Q: What does HSE06+D3 give for orthorhombic Mo₇TeF₄₈ (space group Immm)?
A: The calculated energy band gap is 6.1 eV.

Q: What does DFT-HSE06 give for monoclinic Na₂Zr₄(NO₄)(PO₄)₅ (space group C2) (spin polarization neglected)?
A: The volume per atom is 14 Å^3/atom.